Relaxed structures from a DFT study of interstitial Na at the Cd core of the Frank partial of interstitial type in CdTe (F-43m)

They can include metastable forms and reference structures, such as a clean host or a free molecule. Learned potentials proposed many of the starting structures, and made any amorphous part.

The defect in the dipole's cell (Cd312NaTe312, net moment 0.7 μB), relaxed in r2SCAN:
625
Lattice="24.1519 -24.6526 0.0031 23.9229 24.6526 -0.1369 0 0 18.5481" pbc="T T T"
Cd 33.533 0.386 -0.06
Cd 41.7 2.279 -0.088
Te 25.329 3.308 -0.054
Te 33.602 3.321 -0.078
Cd 28.05 4.223 -0.061
Te 19.896 7.142 -0.06
Cd 22.624 8.009 -0.075
Te 22.699 10.863 -0.092
Cd 17.431 12.191 -0.073
Cd 33.299 12.356 -0.113
Te 20.035 -15.713 -0.01
Te 27.939 -15.629 -0.028
Cd 30.63 -14.782 -0.024
Te 14.705 -12.488 0.007
Te 30.644 -11.966 -0.026
Te 22.656 -11.832 -0.022
Cd 33.414 -11.377 -0.026
Cd 17.276 -11.237 -0.014
Cd 25.324 -10.858 -0.03
Te 9.508 -9.459 0.01
Te 33.372 -8.525 -0.027
Te 17.369 -8.394 -0.008
Cd 12.052 -8.138 0.034
Te 25.352 -8.019 -0.031
Cd 36.153 -8.008 -0.03
Cd 19.948 -7.158 -0.023
Cd 28.056 -7.126 -0.033
Cd 6.763 -5.105 0.013
Te 36.094 -5.129 -0.002
Te 19.969 -4.299 -0.022
Te 28.112 -4.275 -0.034
Cd 30.858 -3.476 -0.03
Cd 22.644 -3.308 -0.028
Te 6.706 -2.286 -0.004
Te 30.861 -0.578 -0.019
Te 22.622 -0.45 -0.034
Cd 17.062 0.322 -0.028
Cd 25.343 0.454 -0.025
Te 17.035 3.33 0.02
Cd 19.763 4.258 -0.035
Te 11.878 8.545 0.023
Cd 14.719 8.762 -0.028
Te 14.657 11.631 -0.048
Te 12.221 -5.313 0.056
Cd 11.836 5.787 0.29
Cd 37.805 2.005 0.906
Te 8.066 1.554 2.003
Te 43.104 -2.348 2.134
Cd 40.48 -1.41 2.117
Cd 13.665 -1.021 2.098
Cd 45.537 2.405 2.15
Cd 39.925 5.775 2.134
Te 40.238 -5.801 2.206
Cd 42.994 -5.161 2.185
Te 16.009 -4.671 2.239
Cd 8.049 -1.243 2.227
Te 35.112 -0.812 2.211
Te 40.291 1.382 2.166
Cd 5.362 2.384 2.175
Te 12.877 4.102 2.231
Cd 32.16 4.278 2.227
Te 37.377 4.474 2.162
Te 24.007 7.078 2.242
Te 32.145 7.179 2.207
Cd 26.722 8.004 2.217
Cd 34.577 8.721 2.193
Te 26.756 10.856 2.211
Te 18.664 11.079 2.247
Te 34.701 11.561 2.199
Cd 21.396 11.858 2.232
Cd 29.427 11.866 2.192
Te 21.422 14.698 2.211
Te 29.47 14.726 2.188
Cd 24.116 15.591 2.2
Cd 16.1 16.029 2.228
Cd 32.041 15.968 2.199
Te 24.108 18.426 2.18
Cd 26.763 19.399 2.18
Cd 24.124 23.214 2.16
Te 24.227 -23.268 2.276
Te 21.376 -19.44 2.285
Cd 24.007 -18.425 2.287
Te 16.022 -16.062 2.304
Te 31.94 -15.766 2.282
Te 23.986 -15.601 2.296
Cd 18.622 -14.901 2.301
Cd 26.642 -14.634 2.286
Te 34.707 -12.374 2.315
Te 18.669 -12.068 2.301
Te 26.659 -11.806 2.289
Cd 13.307 -11.733 2.334
Cd 21.281 -10.928 2.292
Cd 29.36 -10.929 2.287
Te 37.45 -9.079 2.285
Te 21.322 -8.081 2.29
Te 29.398 -8.093 2.284
Cd 15.952 -7.528 2.28
Cd 32.152 -7.351 2.281
Cd 23.992 -7.086 2.288
Te 8.219 -5.854 2.311
Te 32.208 -4.476 2.283
Te 24.038 -4.235 2.281
Cd 34.996 -3.778 2.301
Cd 18.566 -3.392 2.298
Cd 26.745 -3.325 2.286
Te 2.838 -2.416 2.317
Te 18.511 -0.507 2.296
Te 26.769 -0.469 2.281
Cd 29.496 0.424 2.311
Cd 21.215 0.475 2.281
Te 21.183 3.338 2.282
Te 29.467 3.289 2.252
Cd 23.922 4.225 2.268
Cd 15.664 4.589 2.263
Te 5.046 5.196 2.27
Cd 7.695 6.08 2.275
Te 15.868 7.504 2.278
Cd 18.622 8.218 2.262
Cd 13.364 12.711 2.274
Te 13.434 -8.896 2.363
Cd 10.792 -4.589 2.368
Cd 10.556 9.456 2.375
Te 10.866 -1.752 2.454
Cd 37.023 0.061 4.321
Te 39.016 -2.039 4.424
Te 44.259 1.393 4.434
Cd 11.792 5.459 4.441
Cd 38.917 -4.839 4.536
Cd 44.374 -1.417 4.467
Te 4.002 1.433 4.484
Cd 41.616 2.325 4.497
Cd 8.966 2.357 4.531
Cd 35.88 5.029 4.55
Te 41.365 5.109 4.467
Te 36.004 7.893 4.474
Cd 30.757 8.098 4.534
Cd 38.518 9.284 4.49
Te 30.79 10.972 4.523
Cd 25.403 11.784 4.535
Cd 33.312 12.336 4.525
Te 25.439 14.631 4.518
Te 17.382 14.996 4.549
Cd 28.105 15.618 4.51
Cd 20.127 15.695 4.53
Te 20.129 18.517 4.505
Te 28.108 18.464 4.492
Cd 22.812 19.408 4.499
Te 22.848 22.239 4.473
Cd 25.509 -22.246 4.559
Te 25.286 -19.423 4.603
Cd 20.073 -18.519 4.614
Cd 27.927 -18.453 4.592
Te 20.021 -15.707 4.619
Te 27.939 -15.634 4.596
Cd 30.625 -14.779 4.581
Cd 22.651 -14.654 4.61
Te 14.714 -12.528 4.636
Te 30.645 -11.96 4.601
Te 22.65 -11.823 4.612
Cd 33.407 -11.33 4.626
Cd 17.266 -11.228 4.609
Cd 25.321 -10.853 4.607
Te 33.373 -8.488 4.604
Te 17.35 -8.381 4.595
Te 25.357 -8.013 4.605
Cd 36.156 -7.968 4.596
Cd 19.943 -7.176 4.608
Cd 28.062 -7.115 4.602
Cd 6.787 -5.069 4.603
Te 36.096 -5.09 4.611
Te 19.981 -4.315 4.595
Te 28.125 -4.264 4.599
Cd 14.691 -3.926 4.629
Cd 30.87 -3.447 4.597
Cd 22.653 -3.309 4.596
Te 6.821 -2.241 4.571
Cd 4.133 -1.385 4.612
Te 30.939 -0.555 4.595
Te 22.64 -0.452 4.587
Cd 17.107 0.415 4.619
Cd 33.67 0.382 4.607
Cd 25.363 0.451 4.597
Te 25.335 3.306 4.582
Te 33.568 3.325 4.552
Te 16.987 3.369 4.581
Cd 28.058 4.221 4.57
Cd 19.743 4.26 4.591
Te 8.981 5.161 4.597
Te 19.902 7.144 4.582
Te 28.084 7.079 4.551
Cd 22.636 8.007 4.568
Te 11.862 8.302 4.627
Cd 14.67 8.726 4.581
Te 22.706 10.862 4.551
Te 14.622 11.591 4.595
Cd 17.399 12.159 4.563
Te 9.51 -9.476 4.655
Cd 12.032 -8.107 4.681
Te 14.584 -1.069 4.685
Te 12.136 -5.273 4.751
Te 11.71 1.764 4.933
Cd 11.547 -1.093 5.08
Cd 37.727 1.975 6.055
Cd 40.483 -1.373 6.73
Cd 45.521 2.377 6.749
Te 40.24 -5.808 6.849
Cd 42.992 -5.154 6.828
Te 43.1 -2.346 6.789
Te 7.673 1.398 6.8
Te 40.429 1.422 6.845
Cd 39.995 5.805 6.821
Cd 34.622 8.655 6.815
Te 34.719 11.506 6.821
Te 29.463 14.721 6.833
Cd 24.114 15.594 6.834
Cd 32.022 15.985 6.82
Te 24.116 18.431 6.816
Cd 26.775 19.408 6.805
Cd 24.125 23.235 6.783
Te 24.25 -23.244 6.885
Te 21.36 -19.46 6.941
Te 29.206 -19.407 6.919
Cd 23.988 -18.441 6.919
Te 31.925 -15.721 6.912
Te 23.98 -15.616 6.92
Cd 18.626 -14.87 6.932
Cd 26.641 -14.66 6.918
Te 34.711 -12.412 6.92
Te 18.66 -12.041 6.934
Te 26.644 -11.83 6.922
Cd 29.345 -10.968 6.921
Cd 21.28 -10.921 6.93
Te 37.437 -9.066 6.915
Te 21.318 -8.075 6.929
Te 29.364 -8.132 6.92
Cd 15.981 -7.597 6.942
Cd 32.112 -7.399 6.925
Cd 23.991 -7.081 6.92
Te 16.093 -4.746 6.928
Te 32.131 -4.538 6.922
Te 24.03 -4.231 6.918
Cd 18.61 -3.38 6.911
Cd 26.741 -3.324 6.915
Te 2.845 -2.403 6.911
Te 18.552 -0.502 6.912
Te 26.777 -0.47 6.911
Cd 29.519 0.406 6.909
Cd 21.241 0.478 6.9
Cd 5.067 2.438 6.88
Te 21.176 3.341 6.907
Te 29.456 3.276 6.888
Cd 23.916 4.225 6.896
Cd 32.143 4.266 6.871
Te 37.401 4.611 6.898
Cd 7.717 6.14 6.905
Te 24.013 7.077 6.889
Te 32.155 7.166 6.851
Te 15.844 7.49 6.914
Cd 26.729 8.001 6.888
Cd 18.615 8.219 6.898
Cd 10.559 9.398 6.915
Te 26.755 10.852 6.858
Te 18.656 11.078 6.887
Cd 21.39 11.859 6.867
Cd 29.424 11.861 6.851
Cd 13.356 12.725 6.912
Te 21.42 14.701 6.852
Cd 16.09 16.024 6.867
Te 16.03 -16.036 6.954
Cd 13.314 -11.768 6.956
Te 13.448 -8.932 6.969
Te 8.16 -5.84 6.95
Cd 34.923 -3.92 6.964
Cd 8.071 -1.413 6.955
Te 34.807 -0.994 6.973
Cd 15.923 4.542 6.972
Cd 10.69 -4.512 7.081
Te 12.991 4.713 7.096
Te 10.747 -1.743 7.598
Te 12.017 2.131 7.642
Cd 36.999 0.027 8.525
Te 14.542 -0.899 8.819
Cd 9.222 2.519 8.803
Te 38.971 -2.025 9.02
Cd 38.896 -4.826 9.15
Cd 44.367 -1.416 9.123
Te 44.307 1.396 9.095
Cd 38.523 9.296 9.149
Cd 33.302 12.344 9.11
Cd 28.093 15.615 9.148
Te 28.079 18.455 9.134
Cd 22.82 19.42 9.132
Te 22.852 22.251 9.105
Cd 25.436 -22.236 9.238
Te 25.28 -19.413 9.238
Cd 27.921 -18.446 9.239
Te 20.03 -15.71 9.238
Te 27.938 -15.629 9.243
Cd 30.63 -14.782 9.247
Cd 22.662 -14.664 9.239
Te 30.644 -11.967 9.241
Te 22.652 -11.833 9.242
Cd 33.415 -11.375 9.242
Cd 25.321 -10.862 9.24
Te 33.37 -8.525 9.233
Te 25.347 -8.023 9.238
Cd 36.147 -7.978 9.242
Cd 19.944 -7.163 9.247
Cd 28.051 -7.133 9.239
Te 19.966 -4.303 9.247
Te 28.1 -4.284 9.235
Cd 14.669 -3.741 9.153
Cd 30.84 -3.468 9.242
Cd 22.642 -3.311 9.235
Te 22.622 -0.453 9.227
Cd 17.063 0.319 9.24
Cd 25.345 0.448 9.216
Te 3.918 1.42 9.225
Cd 41.668 2.299 9.213
Te 33.547 3.244 9.173
Te 25.326 3.304 9.215
Cd 28.048 4.214 9.201
Cd 19.764 4.257 9.237
Cd 35.777 5.054 9.211
Te 41.341 5.094 9.183
Te 9.064 5.258 9.215
Te 19.897 7.141 9.215
Te 28.126 7.073 9.206
Te 35.999 7.91 9.16
Cd 22.625 8.007 9.201
Cd 30.826 8.064 9.21
Cd 14.72 8.765 9.244
Te 22.699 10.862 9.186
Te 30.802 10.945 9.17
Te 14.657 11.633 9.223
Cd 25.394 11.784 9.174
Cd 17.43 12.201 9.209
Te 25.43 14.628 9.156
Te 17.39 15.035 9.197
Cd 20.138 15.721 9.169
Te 20.131 18.544 9.154
Cd 20.043 -18.521 9.266
Te 14.703 -12.515 9.288
Cd 17.269 -11.248 9.268
Te 9.51 -9.469 9.261
Te 17.366 -8.403 9.265
Cd 12.054 -8.144 9.283
Te 12.224 -5.319 9.316
Cd 6.761 -5.101 9.285
Te 36.081 -5.106 9.286
Te 6.703 -2.283 9.271
Cd 4.04 -1.398 9.258
Te 30.851 -0.581 9.265
Cd 33.592 0.236 9.339
Te 17.035 3.329 9.293
Te 11.879 8.547 9.296
Cd 11.836 5.79 9.564
Cd 37.679 2.118 10.066
Cd 40.38 -1.299 11.337
Te 8.068 1.555 11.276
Te 43.005 -2.305 11.419
Cd 13.673 -1.018 11.366
Te 40.192 1.474 11.436
Cd 5.364 2.385 11.445
Cd 45.518 2.395 11.423
Te 34.695 11.617 11.445
Cd 24.116 23.216 11.432
Te 37.445 -9.074 11.55
Cd 15.952 -7.516 11.546
Cd 32.14 -7.386 11.547
Te 40.206 -5.753 11.501
Cd 42.965 -5.121 11.461
Te 16.008 -4.661 11.509
Te 32.17 -4.519 11.548
Cd 26.721 -3.348 11.548
Cd 8.055 -1.242 11.498
Te 26.711 -0.493 11.548
Cd 21.217 0.473 11.544
Te 29.425 3.252 11.532
Te 12.877 4.104 11.504
Cd 23.922 4.221 11.538
Cd 32.128 4.157 11.475
Cd 15.665 4.589 11.536
Te 5.049 5.197 11.539
Cd 39.828 5.736 11.494
Cd 7.698 6.082 11.547
Te 24.004 7.075 11.52
Te 32.269 7.109 11.534
Cd 26.714 8.004 11.507
Cd 18.619 8.22 11.534
Cd 34.721 8.785 11.525
Te 26.759 10.856 11.49
Te 18.663 11.081 11.523
Cd 21.394 11.863 11.506
Cd 29.429 11.873 11.481
Cd 13.365 12.716 11.544
Te 21.422 14.702 11.485
Te 29.474 14.73 11.463
Cd 24.115 15.597 11.475
Cd 32.049 15.967 11.451
Cd 16.087 16.072 11.511
Te 24.108 18.431 11.454
Cd 26.764 19.404 11.454
Te 24.216 -23.265 11.551
Te 21.385 -19.444 11.571
Cd 24.013 -18.427 11.563
Te 16.044 -16.081 11.584
Te 31.94 -15.764 11.554
Te 23.979 -15.604 11.564
Cd 18.633 -14.914 11.557
Cd 26.637 -14.643 11.557
Te 34.708 -12.372 11.585
Te 18.676 -12.075 11.574
Te 26.651 -11.816 11.56
Cd 13.304 -11.706 11.594
Cd 21.284 -10.934 11.559
Cd 29.354 -10.95 11.558
Te 13.43 -8.869 11.625
Te 21.315 -8.087 11.562
Te 29.383 -8.116 11.555
Cd 23.983 -7.097 11.556
Te 8.226 -5.854 11.574
Cd 10.8 -4.588 11.63
Te 24.014 -4.249 11.551
Cd 34.94 -3.754 11.582
Cd 18.567 -3.388 11.566
Te 2.83 -2.412 11.591
Te 35.082 -0.851 11.628
Te 18.512 -0.504 11.565
Cd 29.429 0.381 11.552
Te 21.183 3.336 11.554
Te 37.222 4.476 11.616
Te 15.866 7.505 11.55
Cd 10.556 9.458 11.647
Te 10.872 -1.749 11.719
Te 38.979 -1.947 13.735
Cd 44.351 -1.408 13.718
Cd 33.404 0.041 13.746
Te 44.242 1.401 13.72
Cd 41.602 2.349 13.69
Cd 11.792 5.46 13.715
Na 34.743 5.669 13.651
Te 22.826 22.246 13.741
Cd 25.513 -22.246 13.825
Cd 38.868 -4.775 13.822
Te 6.829 -2.245 13.841
Te 4.006 1.433 13.754
Cd 8.965 2.359 13.805
Cd 36.425 2.722 13.831
Te 33.421 2.964 13.828
Te 41.364 5.126 13.766
Te 28.108 7.079 13.823
Cd 22.626 8.007 13.839
Cd 30.798 8.066 13.801
Te 36.245 8.136 13.769
Cd 38.696 9.502 13.778
Te 22.705 10.862 13.821
Te 30.806 10.95 13.792
Cd 25.4 11.79 13.806
Cd 17.396 12.168 13.834
Cd 33.306 12.36 13.781
Te 25.444 14.635 13.788
Te 17.38 15.007 13.815
Cd 28.109 15.628 13.781
Cd 20.125 15.707 13.798
Te 20.122 18.532 13.764
Te 28.115 18.471 13.762
Cd 22.808 19.414 13.769
Te 25.298 -19.423 13.875
Cd 20.076 -18.505 13.886
Cd 27.938 -18.454 13.865
Te 20.021 -15.699 13.893
Te 27.936 -15.635 13.87
Cd 30.623 -14.784 13.855
Cd 22.654 -14.66 13.883
Te 14.757 -12.363 13.915
Te 30.642 -11.967 13.875
Te 22.642 -11.831 13.886
Cd 33.405 -11.341 13.9
Cd 17.335 -11.158 13.885
Cd 25.313 -10.877 13.88
Te 9.507 -9.453 13.92
Te 33.37 -8.501 13.877
Te 17.363 -8.327 13.871
Cd 12.032 -8.091 13.949
Te 25.327 -8.041 13.879
Cd 36.153 -7.983 13.865
Cd 19.962 -7.153 13.883
Cd 28.032 -7.175 13.875
Cd 6.801 -5.075 13.874
Te 36.071 -5.106 13.868
Te 19.98 -4.298 13.871
Te 28.049 -4.33 13.875
Cd 14.692 -3.916 13.902
Cd 30.792 -3.584 13.863
Cd 22.654 -3.306 13.871
Cd 4.143 -1.385 13.879
Te 30.709 -0.705 13.892
Te 22.625 -0.451 13.863
Cd 17.112 0.417 13.892
Cd 25.342 0.451 13.873
Te 25.328 3.305 13.86
Te 16.988 3.37 13.855
Cd 28.046 4.224 13.85
Cd 19.744 4.257 13.864
Te 8.981 5.163 13.871
Te 19.896 7.141 13.854
Te 11.861 8.304 13.901
Cd 14.67 8.728 13.854
Te 14.621 11.592 13.866
Te 12.136 -5.257 14.022
Te 14.586 -1.059 13.955
Cd 36.972 0.027 14.052
Te 11.709 1.764 14.204
Cd 11.546 -1.095 14.348
Te 37.21 4.731 15.937
Cd 40.499 -1.371 16.031
Cd 45.537 2.384 16.015
Cd 34.707 8.769 16.008
Cd 24.133 23.236 16.037
Te 40.236 -5.788 16.1
Cd 42.996 -5.155 16.097
Te 43.108 -2.344 16.062
Te 7.673 1.395 16.072
Te 40.457 1.429 16.082
Cd 39.873 5.775 16.061
Te 32.259 7.124 16.075
Cd 26.715 8.007 16.139
Te 26.758 10.858 16.124
Te 34.695 11.607 16.11
Cd 21.39 11.859 16.136
Cd 29.428 11.871 16.103
Te 21.423 14.701 16.113
Te 29.467 14.728 16.101
Cd 24.117 15.595 16.104
Cd 16.09 16.038 16.13
Cd 32.032 15.982 16.103
Te 24.122 18.431 16.079
Cd 26.78 19.409 16.075
Te 24.26 -23.244 16.154
Te 21.38 -19.456 16.199
Te 29.208 -19.407 16.196
Cd 24.006 -18.438 16.19
Te 16.064 -16.047 16.246
Te 31.924 -15.721 16.188
Te 23.979 -15.613 16.199
Cd 18.648 -14.878 16.227
Cd 26.641 -14.664 16.195
Te 34.712 -12.412 16.198
Te 18.675 -12.044 16.213
Te 26.64 -11.835 16.199
Cd 13.301 -11.72 16.24
Cd 29.343 -10.98 16.198
Cd 21.29 -10.922 16.212
Te 37.441 -9.071 16.184
Te 21.317 -8.075 16.206
Te 29.359 -8.145 16.198
Cd 15.981 -7.578 16.223
Cd 32.11 -7.431 16.206
Cd 23.988 -7.086 16.201
Te 8.166 -5.841 16.228
Te 16.091 -4.728 16.206
Te 32.118 -4.57 16.197
Te 24.017 -4.237 16.198
Cd 34.909 -3.973 16.226
Cd 18.611 -3.372 16.192
Cd 26.727 -3.338 16.201
Te 2.852 -2.402 16.177
Cd 8.074 -1.416 16.228
Te 34.836 -1.045 16.205
Te 18.55 -0.495 16.192
Te 26.727 -0.482 16.2
Cd 29.449 0.404 16.224
Cd 21.24 0.48 16.184
Cd 5.069 2.438 16.152
Te 21.175 3.343 16.184
Te 29.446 3.268 16.166
Cd 23.914 4.226 16.175
Cd 32.152 4.187 16.162
Cd 15.923 4.541 16.246
Cd 7.72 6.14 16.181
Te 24.006 7.078 16.156
Te 15.841 7.489 16.187
Cd 18.612 8.217 16.17
Cd 10.559 9.398 16.19
Te 18.656 11.076 16.153
Cd 13.359 12.719 16.186
Te 13.44 -8.887 16.253
Cd 10.695 -4.512 16.36
Cd 37.72 1.978 16.448
Te 12.99 4.711 16.37
Te 10.752 -1.739 16.87
Te 12.015 2.129 16.913
Te 14.54 -0.896 18.101
Cd 36.849 -0.253 18.138
Cd 9.22 2.517 18.076
Te 39.026 -2.059 18.335
Cd 38.904 -4.872 18.427
Cd 14.667 -3.739 18.438
Cd 44.412 -1.416 18.376
Te 44.34 1.393 18.366
Te 41.351 5.069 18.366
Cd 35.888 5.162 18.413
Te 28.118 7.08 18.445
Te 35.98 8.006 18.407
Cd 30.816 8.072 18.394
Cd 38.522 9.331 18.401
Te 30.8 10.953 18.418
Cd 25.395 11.785 18.442
Te 25.43 14.629 18.427
Cd 28.095 15.614 18.419
Cd 20.145 15.707 18.436
Te 20.144 18.528 18.41
Te 28.08 18.455 18.407
Cd 22.831 19.412 18.399
Te 22.886 22.243 18.368
Cd 25.443 -22.237 18.51
Te 25.283 -19.414 18.515
Cd 20.048 -18.524 18.511
Cd 27.922 -18.446 18.516
Cd 22.666 -14.663 18.523
Cd 4.042 -1.401 18.529
Te 3.923 1.418 18.498
Te 9.063 5.255 18.492
Te 17.396 15.025 18.45
